{"compound": "Σ19(116) Cu grain boundary with C at interstitial sites 1 and 3 and at the loose substitutional site in a 2-fold supercell", "method": "r2SCAN meta-GGA", "segregation energy per defect [eV]": -0.823, "excess volume [Å]": 0.533, "specific resistance [fΩ m²]": 0.4568}
{"compound": "amorphous Ti0.50Si0.50 contact on Si (wide sample 3) with S in place of the Si atom at site 2 in the film (adjacent to 4 Ti and 2 Si)", "method": "a tunnelling model on r2SCAN (VASP, unrelaxed)", "log10 of the contact resistivity in Ω cm²": -9.35}
{"compound": "Ru (10-13) GB with a vacancy at the open site (2× supercell)", "method": "r2SCAN (our DFT code, on a learned potential's structure)", "specific resistance [fΩ m²]": 0.4759}
{"compound": "H3Si–PH2 bond insertion by SiH(SiH3)", "method": "CCSD(T) at the basis limit", "binding energy of the complex [kJ/mol]": 113.77, "insertion barrier [kJ/mol]": -31.86, "reaction energy [kJ/mol]": -234.45}
{"compound": "Ar hopping along O-Si⁴⁺-O in large amorphous SiO2, model A (around 18: Si-O-Si 121° and 139°)", "method": "r2SCAN (CP2K, relaxed, mesh: 1)", "formation energy relative to the atom in crystalline Si [eV]": -6.74, "energy change in the hop [eV]": -0.149}
{"compound": "oxygen adsorbed on Os(0001) after dosing 100 L O2 at 300 K", "method": "kinetic Monte Carlo on the mean of r2SCAN and BEEF-vdW", "oxygen coverage [ML]": 0.63}
{"compound": "B hopping along Si⁰-Si²⁺-O at a rough Si(001)/SiO2 interface (entry 55: Si-Si 2.44 Å, Si-O-Si 160°)", "method": "HSE06 (VASP, on relaxed structures, arrangements: 3, test path: True)", "energy change in the hop [eV]": 0.389, "migration barrier [eV]": 0.57}
{"compound": "Al(OH) insertion into H3Si-F", "method": "MP2 (Psi4)", "binding energy of the complex [kJ/mol]": 8.72, "insertion barrier [kJ/mol]": 67.20, "reaction energy [kJ/mol]": -129.97}
{"compound": "B for Si in plane 3 (site 1, with 4 Si as neighbours) at a contact of amorphous Ti0.50Si0.50 on Si, sample 21", "method": "r2SCAN (VASP, relaxed, k points: 6)", "segregation energy from the bulk [eV]": -0.516, "shift of the electron barrier [eV]": 0.565, "volume added by the dopant [Å³]": -12.6}
{"compound": "substitutional boron impurity at the a-Ti0.50(Si,Ge)0.50-on-Si0.5Ge0.5 contact (sample 13, atomic plane 2, Si site 1, first shell of 1 Ge and 3 Si)", "method": "r2SCAN (VASP, relaxed)", "segregation energy from the bulk [eV]": -0.18, "shift of the electron barrier [eV]": 0.133, "volume added by the dopant [Å³]": -11.4}
{"compound": "antimony dopant replacing silicon at site 1 of atomic plane 5 (coordinated by 4 Si) at the interface between silicon and amorphous Co0.50Si0.50, sample 2", "method": "PET-MAD (a learned potential, unrelaxed)", "segregation energy from the bulk [eV]": 0.0355}
{"compound": "a (10-13) grain boundary in Ru with O in hole 1 and O in hole 2 and O for its tight atom", "method": "PET-MAD (a learned potential)", "segregation energy per defect [eV]": -1.06, "boundary energy [J/m²]": -1.66, "excess volume [Å]": 1.21}
{"compound": "In_Si at the a-Ti0.50Si0.50/Si contact (sample 3, plane 2, site 1, neighbours: 1 Ti, 4 Si)", "method": "PET-MAD (a learned potential, unrelaxed)", "segregation energy from the bulk [eV]": -0.568}
{"compound": "C-doped a-Ti0.50(Si,Ge)0.50 contact on Si0.5Ge0.5 (sample 17, dopant on Ge site 1 in the film, coordination 3 Ge + 1 Si)", "method": "r2SCAN meta-GGA", "volume added by the dopant [Å³]": -19.8, "energy left once the dopant is taken out [eV]": 0.0022, "volume change left once the dopant is taken out, in size [Å³]": 0.31}
{"compound": "the insertion of BCl into H3C-SiH3", "method": "MP2 (PySCF)", "insertion barrier [kJ/mol]": 87.23, "reaction energy [kJ/mol]": -259.09, "singlet-triplet gap of the attacker [kJ/mol]": 217.95}
{"compound": "Si atom jump along Si(1+)–Si(1+)–O (entry 61, d(Si–Si) = 2.31 Å, θ(Si–O–Si) = 150°) in Si(110)/SiO2 interface model A at a strain of -0.1%", "method": "PET-MAD (a learned potential)", "formation energy relative to the atom in crystalline Si [eV]": 4.43, "energy change in the hop [eV]": -2.24}
{"compound": "Σ3(111) boundary in molybdenum decorated with interstitial O in void 1 and interstitial C in void 3", "method": "PET-MAD (a learned potential)", "segregation energy per defect [eV]": -1.50, "boundary energy [J/m²]": -0.989, "excess volume [Å]": 1.06}
{"compound": "a Σ3(111) grain boundary in Cu", "method": "PET-MAD (a learned potential)", "boundary energy [J/m²]": 0.0263, "excess volume [Å]": 0.00511}
{"compound": "O on Hf(0001)", "method": "r2SCAN (our DFT code)", "O adsorption energy at 1/4 ML [eV]": -6.39, "O adsorption energy from 1/4 to 1/2 ML [eV]": -6.25, "O adsorption energy from 1/2 to 1 ML [eV]": -5.64, "change in work function at 1/4 ML [eV]": -0.18, "upright O vibration at 1/4 ML [cm⁻¹]": 446}
{"compound": "substitutional Ga on Ge site 5 of plane 3, with 2 Ge and 2 Si nearest neighbors, in wide sample 7 of an amorphous Ti0.50(Si,Ge)0.50 contact to Si0.5Ge0.5", "method": "HSE06 + SOC", "segregation energy from the bulk [eV]": -0.372, "shift of the electron barrier [eV]": 0.224}
{"compound": "oxygen on Ni(111) at +4.2% strain", "method": "the mean of r2SCAN and BEEF-vdW", "remark": "may be unconverged", "change in work function at 1/4 ML [eV]": 0.84}
{"compound": "Ru(10-15) GB with F_i at site 1", "method": "PET-MAD (a learned potential)", "segregation energy per defect [eV]": -2.55, "boundary energy [J/m²]": 0.443, "excess volume [Å]": 0.523}
{"compound": "atomic oxygen on a Mo monolayer on Nb/Mo(110) at a strain of +6%", "method": "PET-MAD (a learned potential)", "O adsorption energy at 1/4 ML [eV]": -5.36, "O adsorption energy from 1/4 to 1/2 ML [eV]": -4.92, "O adsorption energy from 1/2 to 1 ML [eV]": -4.36, "upright O vibration at 1/4 ML [cm⁻¹]": 405}
{"compound": "O2 on monolayer osmium supported on iridium (111) with 3/4 monolayer of adsorbed oxygen", "method": "r2SCAN (VASP)", "O2 dissociation barrier [eV]": 0.40, "O2 dissociative adsorption energy [eV]": -2.70, "work function before O2 arrives [eV]": 5.93}
{"compound": "O2 on a monolayer of Re on Os(0001) at -4% strain, with oxygen at 3/4 ML", "method": "PET-MAD (a learned potential)", "O2 dissociation barrier [eV]": 0.00, "O2 dissociative adsorption energy [eV]": -6.82}
{"compound": "a Σ5(210) grain boundary in Co with B for its roomy atom", "method": "PET-OMATPES (a learned potential)", "segregation energy per defect [eV]": -2.44, "boundary energy [J/m²]": -1.33, "excess volume [Å]": 0.445}
{"compound": "S-doped Ru (11-24) GB (model 2, interstitial site 1)", "method": "PET-MAD (a learned potential)", "segregation energy per defect [eV]": -1.55, "excess volume [Å]": 0.575}
{"compound": "Al diffusion step at a thick rough interface between Si(001) and SiO2 (model C, -1.4% strain, O→Si⁴⁺→O pathway around site 14, Si-O-Si 132° and 160°)", "method": "HSE06 hybrid DFT", "formation energy relative to the atom in crystalline Si [eV]": 1.96, "energy change in the hop [eV]": 0.676, "migration barrier [eV]": 2.29}
{"compound": "As at film void site 1 (neighbors Ti ×2, Ge ×3, Si ×1) in a-Ti0.50(Si,Ge)0.50/Si0.5Ge0.5 contact stack sample #21", "method": "r2SCAN (VASP, relaxed)", "segregation energy from the bulk [eV]": -1.03, "shift of the electron barrier [eV]": 0.150, "volume added by the dopant [Å³]": 8.02}
{"compound": "Sb impurity occupying Si site 13 in the amorphous Ti0.33Si0.67 contact film on Si (sample 4, neighbouring atoms: 5 Ti and 4 Si)", "method": "HSE06 + SOC", "segregation energy from the bulk [eV]": 0.77, "shift of the electron barrier [eV]": -0.106}
{"compound": "Σ5(310) molybdenum grain boundary with co-segregated oxygen at interstitial position 1, sulfur at interstitial position 2 and carbon at the tight substitutional position", "method": "PET-MAD (a learned potential)", "segregation energy per defect [eV]": -1.28, "excess volume [Å]": 1.68}
{"compound": "Ga impurity occupying Si site 5 in the amorphous Ti0.50Si0.50 contact film on Si (sample 2, neighbouring atoms: 6 Ti and 3 Si)", "method": "r2SCAN (our DFT code, on VASP's structure)", "segregation energy from the bulk [eV]": -0.338, "shift of the electron barrier [eV]": 0.00303}